With transition-state theory on RPBE with PBEsol's prefactor, we obtain for a single Ru atom adsorbed at an A-type, square-microfaceted step of Rh(111) (remark: the same calculation in r2SCAN+rVV10 missed its lab check on barriers; functionals disagree on its spin) a k_edge per path for hopping along the step foot (T = 25 °C) of 2.5 s⁻¹, a k_edge per path for hopping along the step foot (T = 100 °C) of 770 s⁻¹, a k_edge per path for hopping along the step foot (T = 250 °C) of 520000 s⁻¹ and a k_edge per path for hopping along the step foot (T = 400 °C) of 1.9e+07 s⁻¹.
Calculations on Ir/Ir(111), single adatom at a B-type step with alternating Ir and Zn edge atoms with transition-state theory on RPBE with r2SCAN+rVV10's prefactor (remark: the same calculation in r2SCAN+rVV10 missed its lab check on barriers; the adatom is metastable, as it's lower once it enters or rearranges the surface; the added element's arrangement is assumed) yield a k_edge per path for hopping along the step foot (T = 25 °C) of 80 s⁻¹, a k_edge per path for hopping along the step foot (T = 100 °C) of 9500 s⁻¹, a k_edge per path for hopping along the step foot (T = 250 °C) of 2.2e+06 s⁻¹ and a k_edge per path for hopping along the step foot (T = 400 °C) of 4.5e+07 s⁻¹.
With transition-state theory on RPBE with r2SCAN+rVV10's prefactor, we obtain for a single Mo adatom at an Ta-substituted close-packed step of Mo(110), with every second edge atom replaced by Ta (remark: the same calculation in r2SCAN+rVV10 missed its lab check on barriers; the added element's arrangement is assumed) a k_edge per path for hopping along the step foot (T = 25 °C) of 24 s⁻¹, a k_edge per path for hopping along the step foot (T = 100 °C) of 4000 s⁻¹, a k_edge per path for hopping along the step foot (T = 250 °C) of 1.3e+06 s⁻¹ and a k_edge per path for hopping along the step foot (T = 400 °C) of 3.4e+07 s⁻¹.
With transition-state theory on PBEsol, we obtain for a single Al atom adsorbed at an A-type, square-microfaceted step of Pt(111) (remark: the same calculation in r2SCAN+rVV10 missed its lab check on barriers) a k_edge per path for hopping along the step foot (T = 25 °C) of 0.21 s⁻¹, a k_edge per path for hopping along the step foot (T = 100 °C) of 110 s⁻¹, a k_edge per path for hopping along the step foot (T = 250 °C) of 140000 s⁻¹ and a k_edge per path for hopping along the step foot (T = 400 °C) of 7.4e+06 s⁻¹.
With transition-state theory on r2SCAN+rVV10, we obtain for a single Co adatom at a densely packed step edge of Cu(100) (remark: this method missed its lab check on barriers) a k_edge per path for hopping along the step foot (T = 25 °C) of 1.2e+06 s⁻¹, a k_edge per path for hopping along the step foot (T = 100 °C) of 2.5e+07 s⁻¹, a k_edge per path for hopping along the step foot (T = 250 °C) of 7.7e+08 s⁻¹ and a k_edge per path for hopping along the step foot (T = 400 °C) of 5.2e+09 s⁻¹.
Calculations on a single Cu atom adsorbed at an A-type, square-microfaceted step of Al(111) with transition-state theory on RPBE with r2SCAN+rVV10's prefactor (remark: the same calculation in r2SCAN+rVV10 missed its lab check on barriers) yield a k_edge per path for hopping along the step foot (T = 25 °C) of 25000 s⁻¹, a k_edge per path for hopping along the step foot (T = 100 °C) of 1.1e+06 s⁻¹, a k_edge per path for hopping along the step foot (T = 250 °C) of 8.9e+07 s⁻¹ and a k_edge per path for hopping along the step foot (T = 400 °C) of 1e+09 s⁻¹.
With transition-state theory on PBEsol, we obtain for a single Ru adatom at a B step (with a triangular microfacet) of Ru(0001), with Zn in every third edge site (remark: the same calculation in r2SCAN+rVV10 missed its lab check on barriers; functionals disagree on its spin; the added element's arrangement is assumed) a k_edge per path for hopping along the step foot (T = 25 °C) of 1.9e-05 s⁻¹, a k_edge per path for hopping along the step foot (T = 100 °C) of 0.048 s⁻¹, a k_edge per path for hopping along the step foot (T = 250 °C) of 350 s⁻¹ and a k_edge per path for hopping along the step foot (T = 400 °C) of 49000 s⁻¹.
Calculations on a single Mo adatom at a close-packed step of W(110) with transition-state theory on r2SCAN+rVV10 (remark: this method missed its lab check on barriers; the slab's magnetism may be an artefact) yield a k_edge per path for hopping along the step foot (T = 25 °C) of 0.099 s⁻¹, a k_edge per path for hopping along the step foot (T = 100 °C) of 51 s⁻¹, a k_edge per path for hopping along the step foot (T = 250 °C) of 64000 s⁻¹ and a k_edge per path for hopping along the step foot (T = 400 °C) of 3.3e+06 s⁻¹.
With transition-state theory on RPBE with PBEsol's prefactor, we obtain for a lone Pd adatom at an A-type step edge on the Pd(111) surface (remark: the same calculation in r2SCAN+rVV10 missed its lab check on barriers; the slab's magnetism may be an artefact) a k_edge per path for hopping along the step foot (T = 25 °C) of 590000 s⁻¹, a k_edge per path for hopping along the step foot (T = 100 °C) of 1.3e+07 s⁻¹, a k_edge per path for hopping along the step foot (T = 250 °C) of 4.8e+08 s⁻¹ and a k_edge per path for hopping along the step foot (T = 400 °C) of 3.5e+09 s⁻¹.
With transition-state theory on RPBE, we obtain for a single Cu adatom at a close-packed step of fcc Co(100) (remark: the same calculation in r2SCAN+rVV10 missed its lab check on barriers) a k_edge per path for hopping along the step foot (T = 25 °C) of 1.8e+08 s⁻¹, a k_edge per path for hopping along the step foot (T = 100 °C) of 1.3e+09 s⁻¹, a k_edge per path for hopping along the step foot (T = 250 °C) of 1.2e+10 s⁻¹ and a k_edge per path for hopping along the step foot (T = 400 °C) of 4.3e+10 s⁻¹.
With transition-state theory on RPBE with PBEsol's prefactor, we obtain for a single Cu adatom at a densely packed step edge of Ta(110) (remark: the same calculation in r2SCAN+rVV10 missed its lab check on barriers) a k_edge per path for hopping along the step foot (T = 25 °C) of 1.3e+07 s⁻¹, a k_edge per path for hopping along the step foot (T = 100 °C) of 1.5e+08 s⁻¹, a k_edge per path for hopping along the step foot (T = 250 °C) of 2.5e+09 s⁻¹ and a k_edge per path for hopping along the step foot (T = 400 °C) of 1.2e+10 s⁻¹.
With transition-state theory on RPBE, we obtain for a single Cu atom adsorbed at an A-type, square-microfaceted step of Ni(111) (remark: the same calculation in r2SCAN+rVV10 missed its lab check on barriers) a k_edge per path for hopping along the step foot (T = 25 °C) of 2.8e+07 s⁻¹, a k_edge per path for hopping along the step foot (T = 100 °C) of 3e+08 s⁻¹, a k_edge per path for hopping along the step foot (T = 250 °C) of 4.4e+09 s⁻¹ and a k_edge per path for hopping along the step foot (T = 400 °C) of 2e+10 s⁻¹.